Formula; Symmetry; System; Theory; Remark; Isotropic hyperfine coupling constant of ¹⁷⁷Hf [MHz]; Dipolar ¹⁷⁷Hf hyperfine coupling constant T (A∥ = a_iso + 2T) [MHz]
monoclinic hafnium oxide; P2_1/c; In–N defect pair (In_Hf–N_O), charge -1, spin 1/2, on the O site with 3 Hf at a mean 2.08 Å, about C1 symmetry, nucleus: Hf with 6 O at 2.04 to 2.23 Å and 1 N at 2.10 Å, 2.1 Å from the atom with the most spin; r2SCAN on HSE06 geometries; "this charge is never the stable one; the isotropic part lacks core polarization"; -29.3; 0.97